Simulation summary

Q: What does r2SCAN meta-GGA give for TaV2N [C2/m]?
A: The Re(ε) at 633 nm is 3.7 and the imaginary part of the dielectric function at 633 nm is 27.

Q: What does r2SCAN meta-GGA give for AuScO2 [P63/mmc]?
A: The magnitude of e²qQ/h at the O site is 4.69 MHz and the frequency of the uppermost O NQR line is 1.41 MHz.

Task: estimate the r2SCAN meta-GGA result for La3Co2Ge4 [C2/m].
Answer: bulk resistivity times mean free path along the axis where the product is largest 51.6 ×10⁻¹⁶ Ω m²

Task: estimate the r2SCAN meta-GGA result for ZnSb2O6 [P-31m].
Answer: bulk elastic modulus 143 GPa

Q: What does r2SCAN meta-GGA give for Ce3Ni2B2N3 [I4/mmm]?
A: The Fermi-level DOS projected onto Ce 5d orbitals (per eV per Ce atom) is 0.39, the Fermi-level DOS projected onto Ce 4f orbitals (per eV per Ce atom) is 0.97, the Fermi-level DOS projected onto Ni 3d orbitals (per eV per Ni atom) is 0.63, the Fermi-level DOS projected onto B 2p orbitals (per eV per B atom) is 0.20 and the Fermi-level DOS projected onto N 2p orbitals (per eV per N atom) is 0.045.

Task: estimate the r²SCAN shifted to the HSE06 gap result for Na2YPuS4 [P2/m].
Answer: RI at 589 nm (close to the ab-plane normal) 2.20, principal refractive index at 589 nm (4° from a) 2.47 and index of refraction along b at a wavelength of 589 nm 2.52

Q: What does r2SCAN meta-GGA give for BiZn2IrO8 [Cmmm]?
A: The L* is 64, the a* value is 2, the b* value is 0.00 and the C* (CIELAB color) is 2.

Q: What does r2SCAN meta-GGA give for La2MnIr3 [R-3m]?
A: The mean atoms-in-molecules (AIM) basin volume for La is 19.2 Å3, the mean atoms-in-molecules (AIM) basin volume for Mn is 12.0 Å3 and the mean atoms-in-molecules (AIM) basin volume for Ir is 21.4 Å3.

Task: estimate the r2SCAN meta-GGA result for HoRh2 [Fd-3m].
Answer: 400–700 nm absorption cross section per volume of a sphere in water in the small-particle limit 13 μm²/μm³ and 700–1350 nm absorption cross section per volume of a sphere in water in the small-particle limit 3.0 μm²/μm³

Q: What does r²SCAN+rVV10 give for CsTlGeOSe2 [C2/m]?
A: The average partial charge on cesium by Bader partitioning is 0.82 e, the average partial charge on thallium by Bader partitioning is 0.51 e, the average partial charge on germanium by Bader partitioning is 1.61 e, the average partial charge on oxygen by Bader partitioning is -1.29 e and the average partial charge on selenium by Bader partitioning is -0.83 e.

Task: estimate the r2SCAN meta-GGA result for Ti3GeCN [P-3m1].
Answer: bulk elastic modulus 197 GPa

Task: estimate the r²SCAN+rVV10 result for Sr2CeS4 [Pbam].
Answer: occupation n_5d per Ce atom 2.1, occupation n_4f per Ce atom 1.0, centre of gravity of the occupied Ce 4f states with respect to the top of the valence band -0.55 eV, occupation n_3p per S atom 5.0 and centre of gravity of the occupied S 3p states with respect to the top of the valence band -1.30 eV

Task: estimate the r2SCAN meta-GGA result for Ni2GeSe3 [Imm2].
Answer: ħω_p 2.80 eV, Fermi velocity vF (rms) 3.27 ×10⁵ m/s, resistivity–mean free path product (ρλ) 22.1 ×10⁻¹⁶ Ω m², lowest Drude plasma frequency 2.17 eV, maximum plasma energy ħω_p 3.53 eV and resistivity scaling figure of merit ρλ for the best axis 14.7 ×10⁻¹⁶ Ω m²

Q: What does r²SCAN+rVV10 give for KTl2SnBr6 [P2_1/c]?
A: The ΔHf is -1.06 eV/atom.

Q: What does r2SCAN meta-GGA give for CaY2Pd3 [P4/mmm]?
A: The ε″ (interband, 0.5 eV) is 32, the ε″ (interband, 0.75 eV) is 12, the ε″ (interband, 1 eV) is 15, the ε″ (interband, 1.25 eV) is 19, the ε″ (interband, 1.5 eV) is 17 and the ε″ (interband, 2 eV) is 7.6.

Q: What does r2SCAN meta-GGA give for Ba2Au6AlSi [Immm]?
A: The Fermi-level DOS projected onto Ba 5d orbitals (per eV per Ba atom) is 0.41, the Fermi-level DOS projected onto Au 5d orbitals (per eV per Au atom) is 0.047, the Fermi-level DOS projected onto Al 3p orbitals (per eV per Al atom) is 0.35 and the Fermi-level DOS projected onto Si 3p orbitals (per eV per Si atom) is 0.34.